Crystal; Symmetry; System; Functional; Result
Na2LaScSeS3; Pm, No. 6; ε_biax = -1% in the (010) plane; DFT (PBEsol); static dielectric constant κ 17
Sr2Ni2Ru2Si3Ge; C2; -; HSE06 hybrid DFT; density of states N(E) averaged over approximately E_F ± 0.2 eV 0.242 states/eV per atom
Sc3Al2N5; I4/mmm; -; DFT-LDA; formation energy from the elements -1.9 eV/atom
CaIn2Ga2; P-3m1, No. 164; -; PET-OMAD-S (machine-learned potential); min. optical phonon freq. at Γ (imag. as negative) 37.37 1/cm